Q: What does rev-vdW-DF2//r2SCAN+rVV10 give for the etch step (*Si)3SiH + H2O(g) + H2O(g) → (*Si)2SiH(OH) + *SiH + H2O(g) (H2O breaking the Si-Si back bond, with a second H2O as the proton's relay) on Si(111), with one H on each top Si atom (1.15 nm² cell) (remark: r2SCAN+rVV10 missed its lab check on barriers)?
A: The ΔE‡ relative to the adsorbed state is 2.18 eV, the energy of the transition state relative to the isolated reactants is 1.73 eV and the backward barrier from the adsorbed product state is 1.94 eV.

Task: estimate the r2SCAN+rVV10 result for the reaction RuO4 → RuO4* (between the inhibitors) at a full inhibitor layer of benzotriazole (bound by benzotriazole → C6H4N3* + ½ H2; 5.0 per nm²), less one molecule per cell, on bare TiN(100) (1.78 nm² cell) (remark: not checked against measurements; the adsorbed precursor is ionized, so this holds only at about one per cell; the top may be a constrained point on the way into the layer).
Answer: ΔE‡ (from the adsorbed state) 0.84 eV